- 1T-CrTe2 in P-3m1: SCAN energy of formation -0.32 eV per atom
- orthorhombic Rb₄GeP₄Se₁₂ in Pca2₁: B3LYP (remark: it relaxed far from the starting structure) calculated least direct gap 2.75 eV
- cubic VTl₃S₄ in I4̄3m: r2SCAN meta-GGA cohesive energy 3.57 eV per atom
- rocksalt LaP in Fm3̄m: DFT-LDA energy of formation -1.55 eV per atom [measured: formation enthalpy -72.2 kcal/mol (NaCl type)]